Simulation summary

| crystal | case | theory | remark | base-10 logarithm of the relative uptake rate on bare silicon versus SiOCH at 400 °C |
|---|---|---|---|---|
| bare Si(100), with buckled dimers (p(2×2)) versus methylated amorphous SiO2 (a model of SiOCH), with 2.8 Si-CH3 and 1.4 OH per nm² | initial uptake of BCl3 with no inhibitor, precursor at 10 Pa | transition-state theory on r²SCAN+rVV10 (no better than guessing on published processes) | this method missed its lab check on sticking probabilities; first steps on ideal surfaces, not a film's selectivity; one patch of a glass that a learned potential made; the slab may have a lower form; this approach missed its lab check on selectivity; uptake on bare Si may be too high | 4.8 |